## CuSiPS (R3m)
r²SCAN results
lowest optical-branch frequency at the BZ center (negative for an imaginary mode): 94.30 cm⁻¹
in-plane (⊥ c) lattice thermal conductivity at 300 K: 18.60 W/(m K)

## AlFe₂Si (#123)
r²SCAN results
lowest optical-branch frequency at the BZ center (negative for an imaginary mode): 221.3 cm⁻¹

## Mg₆GeO₈ (#225)
r²SCAN results
lowest optical-branch frequency at the BZ center (negative for an imaginary mode): 212.5 cm⁻¹
Tr(κ_L)/3 at 300 K: 15.84 W/(m K)
direction-averaged lattice contribution to the thermal conductivity at 300 K with every element isotopically pure: 16.31 W/(m K)

## SnCdSSe (#166)
PBEsol results
lowest optical-branch frequency at the BZ center (negative for an imaginary mode): 48.81 cm⁻¹

## BeS (#164), (0001) plane strained biaxially by -1%
HSE06+D3 results
lowest optical-branch frequency at the BZ center (negative for an imaginary mode): 172.9 cm⁻¹

## NbHf (#227)
HSE06 results
lowest optical-branch frequency at the BZ center (negative for an imaginary mode): -112.4 cm⁻¹

## Y₄Sb₂S₃ (#164), fixed Bi₄Sb₂S₃ cell
rVV10 results
lowest optical-branch frequency at the BZ center (negative for an imaginary mode): 30.35 cm⁻¹

## Y₄CNO₂ (#139)
PBEsol results
lowest optical-branch frequency at the BZ center (negative for an imaginary mode): 176.3 cm⁻¹
basal-plane resistivity due to electron-phonon scattering at 300 K: 20.96 μΩ·cm
e-ph resistivity at 300 K (I ∥ c): 22.16 μΩ·cm
dimensionless electron–phonon coupling λ_el-ph: 0.312
electronic mean free path at T = 300 K: 10.40 nm

## Al₃InP₂Sb₂ (#160)
PET-OMat-S (machine-learned potential) results
lowest optical-branch frequency at the BZ center (negative for an imaginary mode): 40.28 cm⁻¹

## Mo₃S₃Se₂Te (#8), (001) plane strained biaxially by +0.75%
MACE-MPA-0+D3(BJ) (machine-learned potential) results
lowest optical-branch frequency at the BZ center (negative for an imaginary mode): 94.06 cm⁻¹

## PbCd₂MgSSe₃ (#6), fixed MgCd₂HgSSe₃ cell
r²SCAN results
lowest optical-branch frequency at the BZ center (negative for an imaginary mode): 14.90 cm⁻¹

## SnCoFeCr (#216)
HSE06 results
remark: doubtful: the result may have an error that comes from the set-up or the analysis
lowest optical-branch frequency at the BZ center (negative for an imaginary mode): -429.0 cm⁻¹